Cs3RbCo2Cl8 (P-3m1) by r2SCAN+U+rVV10 => field gradient Vzz (Rb) -4.07 ×10²¹ V/m², field gradient's asymmetry (Rb) 0.00, quadrupole coupling size (Rb) 13.1 MHz, highest NQR line (Rb) 6.56 MHz, field gradient Vzz (Co) 0.97 ×10²¹ V/m², field gradient's asymmetry (Co) 0.00
monoclinic Sr<sub>2</sub>Ca<sub>8</sub>Zn (C2/m) by DFT (r2SCAN) => field gradient Vzz (Sr) -1.50 ×10²¹ V/m², field gradient's asymmetry (Sr) 0.49, quadrupole coupling size (Sr) 11.1 MHz, highest NQR line (Sr) 1.81 MHz, field gradient Vzz (Zn) 3.55 ×10²¹ V/m², field gradient's asymmetry (Zn) 0.66
TlIn(SeO4)2 (C2/m) by DFT (r2SCAN) => field gradient Vzz (Se) -5.84 ×10²¹ V/m², field gradient's asymmetry (Se) 0.25
tetragonal CaSb<sub>2</sub>P (P4mm) by r2SCAN+rVV10 => field gradient Vzz (Ca) 3.79 ×10²¹ V/m², field gradient's asymmetry (Ca) 0.00, quadrupole coupling size (Ca) 3.74 MHz, highest NQR line (Ca) 0.801 MHz, field gradient Vzz (P) 12.1 ×10²¹ V/m², field gradient's asymmetry (P) 0.00